Calculated properties

With r2SCAN, we obtain for Sc$_{3}$As$_{2}$ (Pnma) a wavelength of the dip in R(λ) of 630 nm and a dip reflectance of 28 %.

Calculations on Zn$_{4}$TiY (F$\bar{4}$3m) with r2SCAN yield a wavelength of the dip in R(λ) of 450 nm and a dip reflectance of 41 %.